Simulation summary

According to TASK, the C interstitial at SiO2/4H-SiC interfaces on the two polar faces (4.2 Å into the 4H-SiC from interface 1, the Si face, (0001), of 4H-SiC against SiO2, bonded to 1 C + 2 Si at charge +2, bonded to 1 C + 3 Si at charge -2) (remark: one site in one model; its depth differs with its charge; the same calculation in HSE06 missed its lab check) has a position of the -1/-2 charge transition level relative to the valence-band maximum of 4H-SiC of 2.91 eV.